First-principles data

Calculations on Ca3Cu2Zn2P4 in P-3m1 with GGA-PBEsol yield a second-order elastic constant C44 of 41.09 GPa, a ν_H of 0.234, a longitudinal wave velocity of the polycrystalline aggregate of 5.924 km/s, an aggregate shear-wave velocity V_S of 3.490 km/s and a Debye temperature (elastic) of 437.6 K.
Calculations on Zr4N5 in I4/m with PET-OMAD-S (machine-learned potential) yield a second-order elastic constant C44 of 131.6 GPa, a ν_H of 0.230, a longitudinal wave velocity of the polycrystalline aggregate of 7.803 km/s, an aggregate shear-wave velocity V_S of 4.622 km/s and a Debye temperature (elastic) of 651.6 K.